{"compound": "orthorhombic VIrSi₂", "space_group": "No. 26", "system": "-3% biaxial strain in the (001) plane, other dimensions held", "method": "PET-MAD-S 1.6 (machine-learned potential)", "strain-induced change in total energy [meV per atom]": 39.48, "direction-averaged in-plane stress σ_ip (positive for tension) [GPa]": -16.80}
{"compound": "orthorhombic InGaTeSe", "space_group": "No. 46", "system": "+1% uniaxial strain along [100]", "method": "PBEsol", "strain-induced change in total energy [meV per atom]": 0.535, "tension-positive uniaxial stress [GPa]": 0.661}
{"compound": "monoclinic ZrTi₃O₈", "space_group": "No. 8", "system": "+4.5% shear strain between [001] and [010]", "method": "rigid-ion Morse (force field)", "strain-induced change in total energy [meV per atom]": 6.230, "shear stress τ [GPa]": 3.642}
{"compound": "rhombohedral Mg₂SnSiO₆", "space_group": "No. 146", "system": "+3% biaxial strain in the (0001) plane", "method": "PBEsol+D3(BJ)", "strain-induced change in total energy [meV per atom]": 23.54, "direction-averaged in-plane stress σ_ip (positive for tension) [GPa]": 12.43}
{"compound": "SiO2", "space_group": "P6222", "system": "+1.2% shear strain between [0001] and [11-20]", "method": "PBEsol", "strain-induced change in total energy [meV per atom]": 0.011, "shear stress τ [GPa]": 0.104}
{"compound": "trigonal Sn₃S₄Se₂", "space_group": "No. 156", "system": "+3.6% biaxial strain in the (0001) plane", "method": "LDA", "remark": "doubtful: it includes the strain energy of another functional's geometry", "strain-induced change in total energy [meV per atom]": 32.30}
{"compound": "cubic MoW₃", "space_group": "No. 225", "system": "+1% biaxial strain in the (001) plane", "method": "PBEsol", "strain-induced change in total energy [meV per atom]": 4.776, "direction-averaged in-plane stress σ_ip (positive for tension) [GPa]": 5.546}
{"compound": "BaPbZr2O6", "space_group": "P4/mmm", "system": "+1.6% uniaxial strain along [001], other dimensions held", "method": "PBEsol", "strain-induced change in total energy [meV per atom]": 3.423, "tension-positive uniaxial stress [GPa]": 4.760}
{"compound": "tetragonal Ir₂ZnB₂", "space_group": "No. 139", "system": "-3.6% biaxial strain in the (001) plane", "method": "revPBE", "remark": "doubtful", "strain-induced change in total energy [meV per atom]": 28.79}
{"compound": "α-Rh₂O₃", "system": "+3% biaxial strain in the (0001) plane", "method": "PET-OMat-S (machine-learned potential)", "strain-induced change in total energy [meV per atom]": 18.09, "direction-averaged in-plane stress σ_ip (positive for tension) [GPa]": 8.955}
{"compound": "Te-I", "system": "+1.6% biaxial strain in the (0001) plane", "method": "PBE+D3(BJ)", "strain-induced change in total energy [meV per atom]": 1.929, "direction-averaged in-plane stress σ_ip (positive for tension) [GPa]": 0.602}
{"compound": "Ge8Si7C", "space_group": "Cm", "system": "-2.4% uniaxial strain along [001]", "method": "PET-OMat-S (machine-learned potential)", "strain-induced change in total energy [meV per atom]": 5.164, "tension-positive uniaxial stress [GPa]": -3.297}
{"compound": "tetragonal TiTaCo₆", "space_group": "No. 123", "system": "+1% uniaxial strain along [100]", "method": "PET-OMat-S (machine-learned potential)", "strain-induced change in total energy [meV per atom]": 0.592, "tension-positive uniaxial stress [GPa]": 1.642}
{"compound": "monoclinic InGaPSb", "space_group": "No. 6", "system": "-2.25% uniaxial strain along [100], other dimensions held", "method": "PET-OMAD-S (machine-learned potential)", "strain-induced change in total energy [meV per atom]": 3.368, "tension-positive uniaxial stress [GPa]": -1.812}
{"compound": "Mg3CdHgSSe4", "space_group": "Pm", "system": "+1.2% biaxial strain in the (001) plane", "method": "MACE-MPA-0 (machine-learned potential)", "strain-induced change in total energy [meV per atom]": 2.046, "direction-averaged in-plane stress σ_ip (positive for tension) [GPa]": 0.975}
{"compound": "β-GaSe", "system": "+1.6% biaxial strain in the (0001) plane", "method": "PBE+D3(BJ)", "strain-induced change in total energy [meV per atom]": 3.657}
{"compound": "hexagonal Cr₂CN", "space_group": "No. 187", "system": "+1.2% biaxial strain in the (10-10) plane", "method": "PET-OMat-S (machine-learned potential)", "strain-induced change in total energy [meV per atom]": 5.890, "direction-averaged in-plane stress σ_ip (positive for tension) [GPa]": 9.301}
{"compound": "SnZnS2", "space_group": "Pm", "system": "-3% biaxial strain in the (010) plane", "method": "rev-vdW-DF2", "strain-induced change in total energy [meV per atom]": 7.683, "direction-averaged in-plane stress σ_ip (positive for tension) [GPa]": -1.614}
{"compound": "monoclinic Ge₅SiN₈", "space_group": "No. 6", "system": "-3.6% biaxial strain in the (001) plane", "method": "PBEsol", "strain-induced change in total energy [meV per atom]": 37.25, "direction-averaged in-plane stress σ_ip (positive for tension) [GPa]": -14.22}
{"compound": "Ti3AlC2", "space_group": "P63/mmc", "system": "+3% uniaxial strain along [0001], other dimensions held", "method": "PET-MAD-S 1.6 (machine-learned potential)", "strain-induced change in total energy [meV per atom]": 10.52, "tension-positive uniaxial stress [GPa]": 8.507}
{"compound": "rhombohedral Li₄CaCdGe₂", "space_group": "No. 166", "system": "+2% biaxial strain in the (0001) plane, other dimensions held", "method": "SevenNet-0 (machine-learned potential)", "strain-induced change in total energy [meV per atom]": 3.747, "direction-averaged in-plane stress σ_ip (positive for tension) [GPa]": 1.552}
{"compound": "trigonal Zn₂SSe", "space_group": "No. 156", "system": "+1.5% uniaxial strain along [11-20]", "method": "PBE", "strain-induced change in total energy [meV per atom]": 1.040, "tension-positive uniaxial stress [GPa]": 1.164}
{"compound": "cubic CsO₄Cl", "space_group": "No. 216", "system": "-0.5% uniaxial strain along [110]", "method": "r2SCAN", "strain-induced change in total energy [meV per atom]": 0.094, "tension-positive uniaxial stress [GPa]": -0.084}
{"compound": "NaCrO2", "space_group": "C2/m", "system": "+2.25% shear strain between [010] and [001]", "method": "MACE-MPA-0+D3(BJ) (machine-learned potential)", "strain-induced change in total energy [meV per atom]": 1.043, "shear stress τ [GPa]": 1.399}
{"compound": "tetragonal Ba₄Zr₂SnPbO₁₂", "space_group": "No. 139", "system": "+1.12% shear strain between [110] and [001]", "method": "PBEsol", "strain-induced change in total energy [meV per atom]": 0.458, "shear stress τ [GPa]": 0.889}
{"compound": "BaCu3Ga4", "space_group": "P4/mmm", "system": "+0.5% biaxial strain in the (001) plane", "method": "PET-OMat-S (machine-learned potential)", "strain-induced change in total energy [meV per atom]": 0.214, "direction-averaged in-plane stress σ_ip (positive for tension) [GPa]": 0.351}
{"compound": "monoclinic Sc₂Te₃", "space_group": "No. 15", "system": "+1% biaxial strain in the (001) plane", "method": "PBEsol", "strain-induced change in total energy [meV per atom]": 1.030, "direction-averaged in-plane stress σ_ip (positive for tension) [GPa]": 0.818}
{"compound": "NiAs-type MoN", "space_group": "No. 194", "system": "+2% uniaxial strain along [1-100]", "method": "PET-OMAD-S (machine-learned potential)", "strain-induced change in total energy [meV per atom]": 4.369, "tension-positive uniaxial stress [GPa]": 7.125}
{"compound": "monoclinic Lu₂TaNbO₈", "space_group": "No. 3", "system": "+2.4% biaxial strain in the (010) plane", "method": "MACE-MPA-0 (machine-learned potential)", "strain-induced change in total energy [meV per atom]": 11.97, "direction-averaged in-plane stress σ_ip (positive for tension) [GPa]": 6.233}
{"compound": "wurtzite AlN", "space_group": "No. 186", "system": "+1% uniaxial strain along [0001]", "method": "PET-MAD-S 1.6 (machine-learned potential)", "strain-induced change in total energy [meV per atom]": 1.053, "tension-positive uniaxial stress [GPa]": 3.260}
{"compound": "tetragonal Zr₂GeSiO₈", "space_group": "No. 82", "system": "+1.6% uniaxial strain along [100]", "method": "PET-OMat-S (machine-learned potential)", "strain-induced change in total energy [meV per atom]": 2.246, "tension-positive uniaxial stress [GPa]": 4.383}
{"compound": "HfZrTi2N4", "space_group": "Pmmm", "system": "-0.8% biaxial strain in the (010) plane", "method": "SevenNet-l3i5 (machine-learned potential)", "strain-induced change in total energy [meV per atom]": 2.375, "direction-averaged in-plane stress σ_ip (positive for tension) [GPa]": -4.415}